BiSb2Se4 in Cmcm by r2SCAN+rVV10 → total magnetic moment per atom 0.00 μ_B/atom